Relaxed structures from a DFT study of interstitial Mn in Bi3SbTe6 (R-3m)

They can include metastable forms and reference structures, such as a clean host or a free molecule. Learned potentials proposed many of the starting structures, and made any amorphous part.

A periodic cell (Bi18MnSb6Te36, charge +3, atomic moments summing to 3.9 μB), relaxed in r2SCAN+rVV10:
61
Lattice="-4.3691 -2.5225 -10.4233 8.7383 5.045 -10.4233 0 -15.1351 0" pbc="T T T"
Sb 4.334 -7.54 -18.761
Bi 4.428 -0.059 -18.833
Te 2.081 -13.932 -17.171
Te 4.345 -10.016 -17.066
Te 2.234 -6.298 -17.089
Te 4.376 -2.529 -17.045
Te 4.404 2.543 -14.272
Te 2.25 -8.799 -14.205
Te 6.505 -8.769 -14.207
Te 0.005 -5.055 -14.228
Te 4.34 -5.081 -14.187
Te 6.611 -1.219 -14.206
Te 0.003 -12.718 -14.098
Te 2.095 -1.204 -14.093
Bi 2.277 -11.329 -12.464
Bi 0.022 -7.593 -12.489
Sb 4.365 -7.522 -12.51
Bi 6.542 -3.751 -12.489
Bi 4.435 0.069 -12.464
Bi 6.593 3.807 -12.52
Bi -2.232 -11.358 -12.425
Bi -2.16 -3.866 -12.441
Bi 2.155 -3.82 -12.425
Sb -0.003 -15.134 -12.216
Te 4.39 -10.066 -10.467
Te 6.585 1.266 -10.467
Te -2.214 -13.876 -10.381
Te 0.015 -10.119 -10.426
Te -2.174 -6.321 -10.423
Te 2.185 -6.306 -10.425
Te 6.545 -6.291 -10.425
Te -0.016 -2.544 -10.381
Te 4.354 -2.493 -10.425
Te 2.184 1.261 -10.425
Sb 4.374 2.521 -8.629
Bi -0.064 -12.68 -8.384
Bi -2.174 -8.861 -8.359
Bi 2.215 -8.789 -8.431
Bi 6.531 -8.746 -8.408
Bi 4.347 -5.018 -8.36
Bi 2.096 -1.282 -8.383
Bi 6.604 -1.254 -8.429
Sb 0.005 -5.087 -8.336
Bi -2.221 -1.283 -8.329
Te 2.278 -11.405 -6.754
Te 4.369 0.104 -6.75
Te 0.032 -7.529 -6.666
Te -2.242 -11.393 -6.642
Te 4.363 -7.557 -6.624
Te -2.136 -3.842 -6.643
Te 2.121 -3.813 -6.642
Te -0.031 -0.018 -6.577
Mn 4.366 -12.613 -5.214
Te -0.007 -10.083 -3.803
Te 2.136 -6.314 -3.761
Te 0.026 -2.597 -3.781
Te 2.29 1.321 -3.682
Sb 0.036 -5.074 -2.085
Bi -0.058 -12.553 -2.018
Te 0 -7.567 -0.001
Te 0.001 0 -0.001

A periodic cell (Bi18MnSb6Te36, charge +1, atomic moments summing to 4 μB), relaxed in r2SCAN+rVV10 with forces of up to 0.24 eV/Å left:
61
Lattice="-4.3691 -2.5225 -10.4233 8.7383 5.045 -10.4233 0 -15.1351 0" pbc="T T T"
Sb 4.366 -7.58 -18.821
Bi 4.407 -0.056 -18.835
Te 2.208 -13.858 -17.067
Te 4.366 -10.022 -17.097
Te 2.249 -6.324 -17.114
Te 4.382 -2.535 -17.044
Te -0.008 -12.638 -14.21
Te 4.397 -12.595 -14.239
Te 2.252 -8.81 -14.173
Te 6.505 -8.785 -14.179
Te 0.005 -5.068 -14.232
Te 4.355 -5.105 -14.171
Te 2.161 -1.257 -14.208
Te 6.603 -1.21 -14.174
Bi -2.226 -11.336 -12.454
Bi 6.579 -11.335 -12.468
Bi 0.018 -7.591 -12.482
Bi 2.178 -3.829 -12.456
Bi 6.542 -3.755 -12.484
Sb 0.03 0.018 -12.458
Bi 2.254 -11.347 -12.446
Sb 4.385 -7.582 -12.439
Bi -2.153 -3.835 -12.449
Bi 4.407 0.061 -12.446
Te -2.174 -13.876 -10.42
Te 0.007 -10.102 -10.425
Te 4.37 -10.093 -10.433
Te -2.183 -6.303 -10.425
Te 2.185 -6.305 -10.428
Te 6.557 -6.306 -10.427
Te 0.004 -2.514 -10.421
Te 4.362 -2.51 -10.426
Te 2.18 1.26 -10.426
Te 6.55 1.266 -10.434
Bi -0.041 -12.667 -8.402
Bi -2.178 -8.854 -8.374
Bi 2.197 -8.78 -8.413
Bi 6.525 -8.765 -8.41
Sb -0.01 -5.041 -8.398
Bi 4.351 -5.028 -8.376
Bi -2.202 -1.274 -8.38
Bi 2.115 -1.27 -8.402
Bi 6.603 -1.274 -8.414
Sb 4.343 2.507 -8.279
Te -2.237 -11.394 -6.673
Te 0.018 -7.501 -6.691
Te -2.13 -3.826 -6.674
Te 2.125 -3.809 -6.673
Te 2.142 -11.313 -6.613
Te 4.364 -7.55 -6.619
Te 4.38 -0.055 -6.615
Te -0.021 -0.011 -6.607
Mn 4.361 2.516 -5.289
Te -0.016 -10.076 -3.807
Te 0.009 -2.588 -3.754
Te 2.208 1.273 -3.778
Te 2.123 -6.288 -3.745
Bi -0.028 -12.56 -2.026
Sb -0.006 -5.023 -2.014
Te 0.002 -7.568 -0.004
Te 0.002 0.001 -0.002

A periodic cell (Bi18MnSb6Te36, charge -1, atomic moments summing to 3.8 μB), relaxed in r2SCAN+rVV10 with forces of up to 0.11 eV/Å left:
61
Lattice="-4.3691 -2.5225 -10.4233 8.7383 5.045 -10.4233 0 -15.1351 0" pbc="T T T"
Sb 4.363 -7.558 -18.815
Bi 4.358 -0.015 -18.769
Te 4.358 -9.999 -17.079
Te 2.224 -6.332 -17.056
Te 2.107 -13.867 -17.015
Te 4.353 -2.571 -16.938
Mn 4.36 -0.007 -15.71
Te 0.056 -5.047 -14.287
Te 4.381 2.521 -14.315
Te -0.006 -12.674 -14.176
Te 2.264 -8.837 -14.215
Te 6.519 -8.801 -14.215
Te 4.381 -5.142 -14.199
Te 2.179 -1.223 -14.246
Te 6.593 -1.245 -14.237
Bi -2.197 -11.336 -12.496
Sb 4.373 -7.583 -12.468
Bi 0.019 -7.549 -12.505
Bi -2.133 -3.789 -12.47
Bi 2.214 -3.803 -12.477
Bi 6.554 -3.822 -12.452
Bi 4.39 0.02 -12.451
Bi 6.589 3.787 -12.473
Sb -0.036 -15.093 -12.405
Bi 2.16 -11.327 -12.434
Te -2.176 -6.324 -10.483
Te -2.178 -13.879 -10.422
Te 2.188 -13.857 -10.373
Te 0 -10.089 -10.428
Te 4.381 -10.098 -10.417
Te 2.181 -6.296 -10.432
Te 6.554 -6.305 -10.428
Te 0.002 -2.522 -10.427
Te 4.362 -2.523 -10.39
Te 8.724 -2.514 -10.434
Te 6.553 1.263 -10.428
Sb 0.04 -5.091 -8.459
Bi -2.21 -16.366 -8.383
Bi -2.161 -8.848 -8.429
Bi 2.194 -8.84 -8.363
Bi 6.558 -8.792 -8.412
Bi 4.361 -5.068 -8.352
Bi 2.14 -1.255 -8.381
Bi 6.515 -1.265 -8.381
Sb 4.322 2.493 -8.426
Bi -0.026 -12.627 -8.343
Te 0.003 -7.506 -6.682
Te 2.111 -3.824 -6.688
Te 4.35 0.068 -6.671
Te -0.047 -15.129 -6.564
Te 2.216 -11.369 -6.64
Te -2.261 -11.344 -6.65
Te 4.378 -7.594 -6.591
Te -2.156 -3.807 -6.602
Te -0.004 -10.058 -3.847
Te 2.145 -6.284 -3.796
Te 0.019 -2.585 -3.754
Te 2.259 -13.828 -3.743
Bi 0.011 -12.594 -2.066
Sb 0.044 -5.015 -2.008
Te 0.013 0.008 -0.043

A periodic cell (Bi18MnSb6Te36, charge -3), relaxed in r2SCAN+rVV10 with forces of up to 0.18 eV/Å left:
61
Lattice="-4.3691 -2.5225 -10.4233 8.7383 5.045 -10.4233 0 -15.1351 0" pbc="T T T"
Te 4.372 2.524 -20.79
Sb 4.331 -7.514 -18.75
Bi 4.366 0.028 -18.738
Te 4.391 -10.003 -17.074
Te 2.127 -6.281 -17.087
Te 4.324 -2.51 -17.011
Te 2.262 -13.827 -16.92
Te 4.414 -12.584 -14.305
Te 2.238 -8.714 -14.253
Te 6.677 -1.276 -14.252
Te -0.015 -12.697 -14.154
Te 6.499 -8.783 -14.211
Te 4.324 -5.056 -14.203
Te -0.039 -5.049 -14.207
Te 2.105 -1.229 -14.152
Bi 2.225 -11.317 -12.514
Bi 0 -7.568 -12.474
Sb 4.387 -7.565 -12.464
Bi 6.552 -3.786 -12.471
Bi 4.419 0.018 -12.514
Bi 6.574 3.796 -12.502
Bi -2.203 -11.347 -12.444
Bi -2.161 -3.793 -12.412
Bi 2.179 -3.803 -12.448
Sb -0.006 -0.002 -12.384
Te 2.214 1.278 -10.676
Te 4.38 -10.015 -10.513
Te 6.625 1.235 -10.515
Te -2.211 -13.883 -10.404
Te 0.015 -10.083 -10.44
Te -2.206 -6.351 -10.421
Te 2.17 -6.339 -10.411
Te 6.505 -6.304 -10.421
Te -0.021 -2.54 -10.405
Te 4.383 -2.512 -10.438
Te 8.7 -2.519 -10.41
Sb 4.522 2.612 -8.631
Bi 0.074 -12.573 -8.414
Bi -2.117 -1.222 -8.375
Bi 2.255 -1.214 -8.412
Bi 2.175 -8.959 -8.316
Bi -2.272 -8.891 -8.33
Bi 6.576 -8.845 -8.315
Sb 0.028 -5.103 -8.327
Bi 4.272 -5.091 -8.328
Bi 6.437 -1.202 -8.315
Mn 2.503 -13.687 -8.138
Te -0.006 -7.63 -6.667
Te -2.095 -3.809 -6.651
Te 4.355 -7.619 -6.588
Te 0.126 0.072 -6.607
Te 2.153 -11.497 -6.539
Te -2.444 -11.347 -6.536
Te 2.058 -4.011 -6.535
Te 4.227 0.052 -6.538
Te -0.02 -10.117 -3.782
Te 2.155 -6.344 -3.78
Te 0.012 -2.592 -3.789
Te 2.181 1.256 -3.724
Bi 0.004 -12.588 -1.99
Sb 0.012 -5.032 -2.043

A periodic cell (Bi18MnSb6Te36, charge -3, atomic moments summing to 3.8 μB), relaxed in r2SCAN+rVV10 with forces of up to 0.11 eV/Å left:
61
Lattice="-4.3691 -2.5225 -10.4233 8.7383 5.045 -10.4233 0 -15.1351 0" pbc="T T T"
Sb 4.364 -7.575 -18.786
Bi 4.324 -0.021 -18.764
Te 2.106 -13.906 -17.009
Te 4.352 -10.024 -17.032
Te 2.233 -6.364 -17.025
Te 4.339 -2.612 -16.874
Mn 4.358 -0.029 -15.739
Te 4.413 2.511 -14.368
Te 2.281 -8.824 -14.252
Te 0.062 -5.035 -14.318
Te 2.171 -1.215 -14.341
Te 6.584 -1.183 -14.265
Te 0.018 -12.643 -14.238
Te 6.517 -8.787 -14.244
Te 4.4 -5.115 -14.249
Bi -2.182 -11.348 -12.511
Bi 2.176 -11.327 -12.456
Sb 4.371 -7.557 -12.491
Bi 0.037 -7.538 -12.503
Bi -2.137 -3.772 -12.492
Bi 2.216 -3.772 -12.491
Bi 6.575 -3.825 -12.474
Bi 6.586 3.782 -12.491
Sb -0.011 -15.11 -12.432
Bi 4.395 0.015 -12.434
Te -2.164 -6.313 -10.481
Te -2.164 -13.891 -10.432
Te 2.163 -13.859 -10.361
Te 0.007 -10.091 -10.431
Te 4.376 -10.099 -10.41
Te 2.179 -6.283 -10.43
Te 6.559 -6.297 -10.434
Te 0.002 -2.523 -10.427
Te 4.365 -2.539 -10.371
Te 6.54 1.259 -10.434
Bi -2.206 -16.396 -8.377
Sb 4.303 -12.637 -8.421
Bi -2.158 -8.857 -8.401
Bi 6.533 -8.765 -8.393
Sb 0.013 -5.066 -8.448
Bi 2.139 -1.269 -8.363
Bi 6.52 -1.267 -8.364
Bi -0.041 -12.635 -8.333
Bi 2.176 -8.828 -8.337
Bi 4.362 -5.087 -8.341
Te 2.127 -3.848 -6.654
Te -2.278 -11.353 -6.591
Te 2.201 -11.375 -6.607
Te -0.021 -7.523 -6.615
Te 4.35 0.05 -6.645
Te -0.054 -15.143 -6.533
Te 4.355 -7.631 -6.507
Te -2.14 -3.81 -6.534
Te 0.01 -10.02 -3.913
Te 2.254 -13.807 -3.789
Te 2.148 -6.267 -3.808
Te 0.023 -2.568 -3.792
Bi 0.014 -12.579 -2.075
Sb 0.05 -5.012 -2.018
Te 0.007 -15.109 -0.052
Te -0.006 -7.556 -0.014

A periodic cell (Bi18MnSb6Te36, charge -2, atomic moments summing to 2.2 μB), relaxed in r2SCAN+rVV10 with forces of up to 0.17 eV/Å left:
61
Lattice="-4.3691 -2.5225 -10.4233 8.7383 5.045 -10.4233 0 -15.1351 0" pbc="T T T"
Sb 4.381 -7.601 -18.844
Bi 4.356 -0.042 -18.806
Te 4.35 -10.014 -17.088
Te 2.212 -6.326 -17.053
Te 4.363 -2.54 -16.981
Te 2.262 1.303 -16.971
Te 0.036 -12.636 -14.31
Te 4.417 -12.583 -14.275
Te 0.021 -5.057 -14.292
Te 2.18 -1.214 -14.304
Te 2.252 -8.804 -14.199
Te 6.506 -8.768 -14.185
Te 4.374 -5.078 -14.219
Te 6.606 -1.215 -14.195
Bi 2.228 -11.361 -12.49
Bi -2.224 -11.314 -12.48
Bi 6.576 -11.337 -12.464
Bi 0.012 -7.576 -12.501
Bi -2.136 -3.787 -12.475
Bi 2.199 -3.837 -12.478
Bi 6.555 -3.771 -12.5
Bi 4.382 0.046 -12.486
Sb 4.398 -7.6 -12.416
Sb 0.075 0.04 -12.416
Te -2.177 -13.864 -10.401
Te 2.165 -13.88 -10.434
Te 0.011 -10.113 -10.425
Te 4.359 -10.092 -10.441
Te -2.183 -6.3 -10.425
Te 2.187 -6.302 -10.429
Te 6.561 -6.31 -10.428
Te -4.365 -2.52 -10.424
Te 0.01 -2.526 -10.403
Te 4.358 -2.499 -10.425
Te 6.547 1.259 -10.44
Bi -0.021 -12.649 -8.36
Bi -2.188 -8.838 -8.351
Bi 2.171 -8.765 -8.382
Bi 6.509 -8.822 -8.384
Sb -0.022 -5.017 -8.419
Bi 4.362 -5.043 -8.355
Bi -2.202 -1.273 -8.384
Bi 2.137 -1.262 -8.365
Bi 6.605 -1.305 -8.388
Sb 4.285 -12.659 -8.349
Te -2.128 -3.84 -6.661
Te -2.245 -11.385 -6.647
Te 4.351 -7.56 -6.559
Te -0.007 -7.535 -6.626
Te 2.13 -3.821 -6.647
Te -0.041 -0.023 -6.571
Te 2.13 -11.356 -6.527
Te 4.34 -0.039 -6.544
Mn 4.367 -12.611 -5.285
Te 0.002 -10.066 -3.873
Te 2.157 1.243 -3.876
Te 2.158 -6.285 -3.797
Te 0.024 -2.596 -3.765
Bi 0.026 -12.568 -2.049
Sb -0.013 -5.002 -1.991
Te 0.007 -7.568 -0.007

A periodic cell (Bi18MnSb6Te36, charge -2, atomic moments summing to 3.2 μB), relaxed in r2SCAN+rVV10 with forces of up to 0.14 eV/Å left:
61
Lattice="-4.3691 -2.5225 -10.4233 8.7383 5.045 -10.4233 0 -15.1351 0" pbc="T T T"
Sb 4.369 -7.565 -18.802
Bi 4.331 -0.031 -18.749
Te 4.348 -10.003 -17.056
Te 2.104 -13.885 -17.021
Te 2.225 -6.352 -17.048
Te 4.337 -2.597 -16.904
Mn 4.349 -0.026 -15.728
Te 0.061 -5.057 -14.294
Te 2.183 -1.243 -14.317
Te 6.581 -1.205 -14.251
Te 4.416 2.506 -14.346
Te 0.012 -12.662 -14.191
Te 2.281 -8.835 -14.236
Te 6.524 -8.803 -14.214
Te 4.399 -5.137 -14.224
Bi -2.188 -11.347 -12.492
Sb 4.368 -7.568 -12.476
Bi 0.035 -7.548 -12.5
Bi -2.13 -3.789 -12.477
Bi 2.218 -3.781 -12.495
Bi 6.558 -3.826 -12.46
Bi 6.59 3.777 -12.475
Sb -0.014 -15.108 -12.423
Bi 2.177 -11.323 -12.445
Bi 4.393 0.028 -12.447
Te -2.168 -6.32 -10.479
Te -2.163 -13.887 -10.424
Te 2.171 -13.855 -10.366
Te 0.008 -10.093 -10.433
Te 4.382 -10.101 -10.411
Te 2.176 -6.286 -10.437
Te 6.559 -6.3 -10.433
Te 0.001 -2.52 -10.429
Te 4.359 -2.522 -10.388
Te 8.725 -2.509 -10.438
Te 6.541 1.257 -10.433
Sb 0.014 -5.068 -8.459
Bi -2.209 -16.391 -8.37
Sb 4.314 -12.631 -8.425
Bi -2.158 -8.86 -8.418
Bi 2.181 -8.827 -8.358
Bi 6.551 -8.768 -8.409
Bi 4.356 -5.068 -8.352
Bi 2.137 -1.253 -8.377
Bi 6.516 -1.266 -8.377
Bi -0.037 -12.627 -8.335
Te -0.017 -7.5 -6.663
Te 2.116 -3.829 -6.687
Te 4.351 0.065 -6.672
Te -0.049 -15.125 -6.553
Te 2.204 -11.354 -6.629
Te -2.278 -11.341 -6.61
Te 4.37 -7.599 -6.573
Te -2.149 -3.789 -6.553
Te -0.003 -10.047 -3.857
Te 2.255 -13.826 -3.75
Te 2.148 -6.287 -3.79
Te 0.025 -2.581 -3.762
Bi 0.017 -12.59 -2.062
Sb 0.039 -5.019 -2.018
Te 0.016 0.007 -0.039

A periodic cell (Bi18MnSb6Te36, atomic moments summing to 3.2 μB), relaxed in r2SCAN+rVV10 with forces of up to 0.14 eV/Å left:
61
Lattice="-4.3691 -2.5225 -10.4233 8.7383 5.045 -10.4233 0 -15.1351 0" pbc="T T T"
Sb 4.359 -7.573 -18.806
Bi 4.395 -0.054 -18.845
Te 4.361 -10.023 -17.102
Te 2.248 -6.321 -17.126
Te 4.379 -2.532 -17.06
Te 2.221 -13.851 -17.034
Te 0.009 -12.7 -14.194
Te 4.41 -12.586 -14.233
Te 2.251 -8.803 -14.179
Te 6.512 -8.781 -14.173
Te 0.006 -5.088 -14.221
Te 4.353 -5.103 -14.18
Te 2.114 -1.204 -14.206
Te 6.608 -1.213 -14.178
Bi 2.241 -11.352 -12.457
Bi -2.229 -11.328 -12.459
Bi 0.005 -7.602 -12.484
Bi -2.149 -3.807 -12.469
Bi 2.185 -3.835 -12.462
Bi 6.527 -3.763 -12.485
Bi 4.394 0.05 -12.46
Bi 6.581 3.8 -12.458
Sb 4.384 -7.599 -12.421
Sb 0.06 0.032 -12.345
Te 4.375 -10.078 -10.452
Te 6.563 1.262 -10.452
Te -2.172 -13.875 -10.41
Te 0.011 -10.12 -10.427
Te -2.178 -6.301 -10.429
Te 2.187 -6.303 -10.441
Te 6.561 -6.302 -10.433
Te -4.355 -2.515 -10.433
Te 0.007 -2.516 -10.41
Te 4.353 -2.498 -10.428
Te 2.168 1.252 -10.44
Bi -0.039 -12.658 -8.4
Bi -2.189 -8.846 -8.396
Bi 2.199 -8.78 -8.439
Bi 6.522 -8.777 -8.421
Sb -0.011 -5.054 -8.381
Bi 4.353 -5.041 -8.396
Bi -2.186 -1.265 -8.382
Bi 2.128 -1.275 -8.401
Bi 6.601 -1.27 -8.438
Sb 4.348 -12.623 -8.163
Te -2.245 -11.375 -6.669
Te 0.017 -7.51 -6.703
Te -2.133 -3.828 -6.678
Te 2.134 -3.83 -6.667
Te 2.101 -11.308 -6.56
Te 4.366 -7.553 -6.638
Te 4.366 -0.093 -6.561
Te -0.014 -0.011 -6.611
Mn 4.35 -12.62 -5.428
Te -0.032 -10.064 -3.8
Te 2.122 -6.293 -3.752
Te 0.015 -2.582 -3.754
Te 2.251 1.297 -3.778
Bi 0 -12.569 -2.045
Sb -0.021 -5.012 -1.995
Te 0.002 -7.565 -0.016

A periodic cell (Bi18MnSb6Te36, atomic moments summing to 4.5 μB), relaxed in r2SCAN+rVV10:
61
Lattice="-4.3691 -2.5225 -10.4233 8.7383 5.045 -10.4233 0 -15.1351 0" pbc="T T T"
Sb 4.344 -7.571 -18.8
Bi 4.419 -0.063 -18.833
Te 2.242 -13.838 -17.061
Te 4.358 -10.011 -17.085
Te 2.238 -6.323 -17.088
Te 4.361 -2.538 -17.014
Te 0.017 -5.072 -14.26
Te 0.003 -12.73 -14.164
Te 2.255 -8.808 -14.188
Te 6.498 -8.775 -14.184
Te 4.363 -5.101 -14.203
Te 2.081 -1.2 -14.164
Te 6.609 -1.209 -14.186
Te 4.413 2.549 -14.245
Bi -2.209 -11.323 -12.472
Bi 2.247 -11.348 -12.467
Bi 0.01 -7.588 -12.505
Bi -2.155 -3.816 -12.491
Bi 2.198 -3.821 -12.474
Bi 6.542 -3.765 -12.504
Bi 4.402 0.054 -12.468
Bi 6.591 3.805 -12.46
Sb 4.389 -7.585 -12.419
Sb 0.032 -15.114 -12.291
Te 4.376 -10.071 -10.457
Te 6.574 1.257 -10.458
Te -2.195 -13.867 -10.392
Te 2.163 -13.884 -10.434
Te 0.004 -10.105 -10.422
Te -2.18 -6.301 -10.429
Te 2.183 -6.299 -10.433
Te 6.56 -6.304 -10.431
Te -4.358 -2.516 -10.422
Te 0.002 -2.535 -10.394
Te 4.358 -2.512 -10.423
Bi -0.062 -12.664 -8.384
Bi -2.198 -8.837 -8.367
Bi 2.188 -8.763 -8.442
Bi 6.525 -8.753 -8.41
Sb -0.016 -5.066 -8.377
Bi 4.356 -5.053 -8.368
Bi -2.201 -1.272 -8.386
Bi 2.111 -1.288 -8.385
Bi 6.612 -1.29 -8.443
Sb 4.343 2.505 -8.236
Te -2.254 -11.379 -6.651
Te 0.01 -7.514 -6.663
Te -2.124 -3.835 -6.664
Te 2.128 -3.828 -6.655
Te 2.119 -11.295 -6.616
Te 4.353 -7.567 -6.592
Te 4.385 -0.084 -6.613
Te -0.023 -0.015 -6.587
Mn 4.372 -12.609 -5.469
Te -0.013 -10.059 -3.837
Te 2.13 -6.285 -3.778
Te 0.016 -2.599 -3.765
Te 2.268 1.307 -3.781
Bi -0.01 -12.57 -2.067
Sb -0.005 -5.017 -1.995
Te 0.006 -7.572 -0.01

A periodic cell (Bi18MnSb6Te36, charge +2, atomic moments summing to 4.6 μB), relaxed in r2SCAN+rVV10:
61
Lattice="-4.3691 -2.5225 -10.4233 8.7383 5.045 -10.4233 0 -15.1351 0" pbc="T T T"
Sb 4.339 -7.556 -18.779
Bi 4.427 -0.057 -18.836
Te 2.117 -13.91 -17.18
Te 4.352 -10.021 -17.075
Te 2.242 -6.317 -17.096
Te 4.378 -2.533 -17.046
Te 4.392 2.537 -14.266
Te 2.245 -8.799 -14.198
Te 6.507 -8.777 -14.198
Te 0.009 -5.056 -14.228
Te 4.351 -5.096 -14.178
Te 6.608 -1.223 -14.196
Te -0.011 -12.702 -14.116
Te 2.101 -1.225 -14.113
Bi 2.269 -11.331 -12.462
Bi 0.031 -7.586 -12.481
Sb 4.376 -7.534 -12.495
Bi 6.553 -3.749 -12.481
Bi 4.429 0.065 -12.46
Bi 6.586 3.803 -12.51
Bi -2.232 -11.347 -12.429
Bi -2.162 -3.863 -12.437
Bi 2.165 -3.828 -12.429
Sb -0.01 -15.139 -12.242
Te 4.378 -10.076 -10.457
Te 6.572 1.263 -10.457
Te -2.201 -13.875 -10.393
Te 0.011 -10.108 -10.425
Te -2.173 -6.321 -10.423
Te 2.185 -6.306 -10.424
Te 6.544 -6.29 -10.426
Te -0.007 -2.536 -10.393
Te 4.361 -2.504 -10.425
Te 2.185 1.262 -10.425
Sb 4.381 2.528 -8.606
Bi -0.06 -12.678 -8.389
Bi -2.183 -8.863 -8.369
Bi 2.206 -8.784 -8.42
Bi 6.532 -8.748 -8.412
Sb -0.005 -5.077 -8.353
Bi 4.34 -5.025 -8.368
Bi 2.102 -1.28 -8.387
Bi 6.603 -1.264 -8.42
Bi -2.215 -1.28 -8.339
Te -2.238 -11.387 -6.653
Te 2.269 -11.387 -6.737
Te 0.019 -7.516 -6.672
Te -2.136 -3.835 -6.65
Te 2.126 -3.812 -6.65
Te 4.381 0.091 -6.732
Te 4.361 -7.554 -6.622
Te -0.022 -0.015 -6.583
Mn 4.369 2.523 -5.212
Te -0.005 -10.077 -3.803
Te 2.129 -6.296 -3.753
Te 0.019 -2.591 -3.775
Te 2.252 1.299 -3.669
Sb 0.032 -5.056 -2.07
Bi -0.057 -12.554 -2.013
Te 0 -7.567 -0.001
Te 0 0.001 -0.001

A periodic cell (Bi18MnSb6Te36, charge +2, atomic moments summing to 4.6 μB), relaxed in r2SCAN+rVV10:
61
Lattice="-4.3691 -2.5225 -10.4233 8.7383 5.045 -10.4233 0 -15.1351 0" pbc="T T T"
Bi 4.385 -0.006 -18.997
Sb 4.337 -7.546 -18.805
Te 4.372 -10.011 -17.105
Te 2.244 -6.341 -17.077
Te 4.372 -2.509 -17.075
Te 2.184 1.21 -17.128
Mn 4.364 -0.026 -15.618
Te 0.029 -5.047 -14.26
Te -0.02 -12.679 -14.161
Te 2.256 -8.833 -14.183
Te 6.489 -8.814 -14.195
Te 4.363 -5.145 -14.17
Te 4.366 2.49 -14.199
Te 2.165 -1.223 -14.13
Te 6.552 -1.227 -14.139
Bi -2.208 -11.322 -12.48
Bi 0.035 -7.579 -12.52
Bi -2.131 -3.767 -12.509
Bi 2.196 -3.848 -12.456
Bi 6.545 -3.826 -12.455
Bi 6.614 3.785 -12.463
Sb -0.056 -15.083 -12.397
Bi 2.159 -11.358 -12.437
Sb 4.399 -7.609 -12.449
Bi 4.353 -0.011 -12.253
Te -2.171 -6.33 -10.479
Te -2.18 -13.879 -10.43
Te 2.165 -13.868 -10.371
Te -0.002 -10.098 -10.427
Te 4.381 -10.115 -10.425
Te 2.177 -6.318 -10.417
Te 6.553 -6.316 -10.421
Te 4.364 -2.555 -10.39
Te 0.002 -2.529 -10.425
Te 8.723 -2.515 -10.427
Te 6.557 1.253 -10.421
Bi -2.195 -16.347 -8.4
Bi 2.206 -8.873 -8.381
Bi -2.16 -8.841 -8.427
Bi 6.56 -8.802 -8.412
Sb 0.048 -5.112 -8.428
Bi 6.495 -1.281 -8.392
Sb 4.312 2.457 -8.397
Bi -0.038 -12.619 -8.329
Bi 4.363 -5.111 -8.336
Bi 2.131 -1.289 -8.343
Te -2.25 -11.365 -6.665
Te 2.248 -11.4 -6.653
Te 0.015 -7.523 -6.69
Te 2.108 -3.854 -6.664
Te -2.168 -3.836 -6.708
Te 4.378 -7.605 -6.606
Te -0.029 -0.016 -6.589
Te 4.352 0.045 -6.644
Te 2.257 -13.819 -3.759
Te -0.01 -10.078 -3.826
Te 2.116 -6.274 -3.772
Te 0.015 -2.587 -3.778
Bi 0 -12.575 -2.089
Sb 0.06 -4.993 -2.005
Te 0.005 -15.126 -0.036

A periodic cell (Bi18MnSb6Te36, charge +1, atomic moments summing to 3.9 μB), relaxed in r2SCAN+rVV10 with forces of up to 0.12 eV/Å left:
61
Lattice="-4.3691 -2.5225 -10.4233 8.7383 5.045 -10.4233 0 -15.1351 0" pbc="T T T"
Sb 4.401 -7.576 -18.832
Bi 4.345 -0.048 -18.845
Te 4.416 -10.016 -17.15
Te 2.283 -6.35 -17.126
Te 2.156 1.236 -17.121
Te 4.388 -2.528 -17.048
Te 4.374 -12.585 -14.253
Te 0.08 -5.024 -14.263
Te 0.027 -12.672 -14.214
Te 2.271 -8.78 -14.195
Te 6.535 -8.806 -14.212
Te 4.417 -5.103 -14.21
Te 2.177 -1.22 -14.207
Te 6.661 -1.216 -14.209
Bi -2.147 -11.384 -12.507
Bi 2.2 -11.324 -12.507
Bi 6.552 -11.323 -12.503
Bi 0.067 -7.514 -12.484
Bi -2.073 -3.783 -12.486
Bi 2.26 -3.763 -12.489
Bi 6.624 -3.81 -12.506
Sb 0.055 -0.017 -12.456
Bi 4.393 0.044 -12.502
Sb 4.394 -7.536 -12.45
Te -2.143 -13.872 -10.466
Te 4.404 -10.087 -10.461
Te -2.163 -6.312 -10.454
Te 2.241 -6.31 -10.472
Te 6.602 -6.305 -10.461
Te -4.326 -2.535 -10.456
Te 0.043 -2.511 -10.469
Te 4.421 -2.514 -10.459
Te 2.223 1.263 -10.453
Te -4.325 -10.083 -10.443
Te 0.021 -10.075 -10.448
Te 6.591 1.268 -10.436
Bi -2.136 -16.344 -8.457
Bi 4.466 -5.109 -8.463
Bi 0.024 -12.609 -8.416
Bi -2.215 -8.845 -8.415
Bi 2.271 -8.84 -8.446
Bi 6.587 -8.846 -8.425
Bi 6.581 -1.266 -8.399
Bi 2.195 -1.194 -8.449
Sb 4.386 2.52 -8.41
Sb 0.023 -5.051 -8.283
Te -2.2 -11.389 -6.694
Te 2.284 -11.375 -6.715
Te 4.419 -7.574 -6.656
Te 2.297 -3.747 -6.672
Te 0.033 0.007 -6.655
Te 4.397 0.071 -6.703
Te 0.055 -7.625 -6.637
Te -2.247 -3.71 -6.623
Mn 0.024 -4.969 -5.536
Te 0.043 -10.116 -3.84
Te 2.138 -6.252 -3.765
Te 0.04 -2.613 -3.761
Te 2.3 1.277 -3.788
Bi 0.061 -12.645 -2.102
Sb 0.078 -5.023 -1.906
